CdZnTe₂ (P3m1); DFT-LDA; bulk modulus B0 50 GPa
Hf₂Mo₃Si₄ (P2₁/c), (010) slab, thickness t = 13.4 Å; r2SCAN meta-GGA; E_surf 2.36 J/m2
Po₄S₅O₃ (P4̄3m); DFT-LDA; atomic volume 20.3 Å³ per atom
Sr₂CaAu (Pnma); v2-sregTM; DOS near EF (about ±0.4 eV) 0.945 states/eV per atom
Fe₂B (I4/mcm), substitutional Mo on the Fe site, on 1 of 16 sublattice sites; OFR2 (remark: doubtful: it includes the strain energy of another functional's geometry); substitution energy 0.63 eV
In₂PBi (I4̄2d), (110) slab, thickness t = 6.7 Å; r2SCAN+SOC; calculated lowest direct band-gap energy E_dir 0.510 eV
W4Ag (I4/m), Pd substituting for Ag, 1 in 5; r2SCAN meta-GGA; substitution energy -1.20 eV
Cs₃RbPd₂H₄ (Amm2); HSE06 hybrid DFT; calculated band gap Eg 1.78 eV
Heusler TaCo₂Al, substitutional Cd on the Al site, on 1 of 8 sublattice sites; DFT (PBEsol); a 5.906 Å; average nearest-neighbor distance at the 8-coordinate dopant site 2.632 Å; volume change per atom 0.908 %
Ge₃SiC (C2/m), substitutional P on the C site, on 1 of 6 sublattice sites; r2SCAN meta-GGA; substitution energy -1.85 eV
GaAl₂Sb₃ (Cc), (010) slab, thickness t = 13.0 Å; HSE06 hybrid DFT; nearest-neighbor distance averaged over all atoms 2.651 Å; separation of the film's two opposite outermost atomic planes 11.43 Å; shortest interatomic distance 2.632 Å
Rh₅Co₈Ni₃ (P3m1); BEEF-vdW; DOS near EF (about ±0.4 eV) 1.153 states/eV per atom; spin polarisation in the vicinity of the Fermi level -34.61 %; maximum atom-resolved spin moment 1.827 μB
In₆AsSb₅ (Amm2), (110) slab, thickness t = 8.4 Å; r2SCAN meta-GGA (remark: doubtful: it includes the strain energy of another functional's geometry); E_surf 0.33 J/m2
Mg₃Cu₂Zn₂P₄ (P3̄m1); r2SCAN+D3(BJ)-ATM; DOS near EF (about ±0.4 eV) 0.048 states/eV per atom
Ta₃Co (Pm3̄n), substitutional Ni on the Co site, on 1 of 8 sublattice sites; r2SCAN meta-GGA; a 5.052 Å; average nearest-neighbor distance at the 12-coordinate dopant site 2.836 Å; volume change per atom 0.129 %
Zr₂TaGe₂ (P4/mbm), (100) slab, thickness t = 3.5 Å; r2SCAN+SOC; calculated band gap Eg 0.00 eV
Si2GeSn (I212121), neutral Ge-on-Si antisite (next to 2 Ge and 2 Si), 32-atom cell; r2SCAN meta-GGA; mean outward displacement of first-shell atoms from the defect site 0.041 Å; maximum host-atom displacement Δr_max 0.042 Å
Pt2Al3 (P-3m1), (11-20) surface, 4.2 Å film; r2SCAN meta-GGA; nearest-neighbor distance averaged over all atoms 2.515 Å; separation of the film's two opposite outermost atomic planes 2.087 Å; shortest interatomic distance 2.509 Å
Co₅Ni₂Al₇ (C2/m), neutral Co antisite on the Ni site, 28-site supercell; r2SCAN meta-GGA; DOS near EF (about ±0.4 eV) 0.364 states/eV per atom; spin polarisation in the vicinity of the Fermi level 40.33 %; total magnetic moment per cell 5.623 μB; maximum atom-resolved spin moment 0.798 μB
Pd12Au3Sb (P4/mmm), neutral Au vacancy (site 1 of 2), 32-atom cell; r2SCAN meta-GGA; mean outward displacement of first-shell atoms from the defect site -0.058 Å; maximum host-atom displacement Δr_max 0.092 Å
L12 Pu₃Ga, (111) slab, thickness t = 5.1 Å; DFT (PBEsol) (remark: not the ground state); nearest-neighbor distance averaged over all atoms 3.047 Å; separation of the film's two opposite outermost atomic planes 2.610 Å; shortest interatomic distance 3.047 Å
CaLa₂Bi₉ (P4/mmm), neutral La-site vacancy, 24-atom cell, μi = μi(pure element); r2SCAN meta-GGA (remark: doubtful); ΔEf 3.17 eV
TiVCoAl (F4̄3m), (110) slab, thickness t = 4.2 Å; r2SCAN+rVV10; E_surf 2.46 J/m2
W₃Mo (P4/nmm); r2SCAN meta-GGA; a 3.162 Å; c-axis length 12.67 Å; mass per unit volume 16.97 g cm⁻³; nearest-neighbor distance averaged over all atoms 2.739 Å; shortest interatomic distance 2.735 Å
Be₆Cd₂Zn₄Te₁₁Br (Cm), short dopant–dopant distance; r2SCAN meta-GGA; d_min(Br–Br) 3.803 Å
CeCo₃B₂ (P6/mmm), neutral Co antisite on the B site, 36-atom cell, μi = μi(pure element); DFT (PBEsol); ΔEf 2.15 eV
Ca₂Al₂O₅ (Ima2), substitutional Rh on the Ca site, on 1 of 8 sublattice sites; HISS; calculated maximum gap around the Fermi energy 4.719 eV; calculated ε(lowest unoccupied) − ε(highest occupied) 4.719 eV; total magnetic moment per cell 1 μB; maximum atom-resolved spin moment 0.682 μB
RuPtP (F4̄3m), (110) slab, thickness t = 7.8 Å; PET-MAD-S 1.6 (machine-learned potential); E_surf 1.86 J/m2
rutile RuO₂, substitutional Ca on the Ru site, on 1 of 8 sublattice sites; PET-OMat-S (machine-learned potential); substitution energy -2.93 eV
Y₄HfN₅ (I4/m), (110) slab, thickness t = 21.3 Å; HSE06 hybrid DFT; work function φ 1.81 eV
ScV₃B₈ (P6/mmm), neutral B-site vacancy (site 2 of 2), 48-site supercell; r2SCAN+D3(BJ)-ATM; DOS near EF (about ±0.4 eV) 0.280 states/eV per atom
LiGaSi (F-43m), Al substituting for Ga, 1 in 16; revPBE0; calculated maximum gap around the Fermi energy 1.221 eV; calculated ε(lowest unoccupied) − ε(highest occupied) 1.221 eV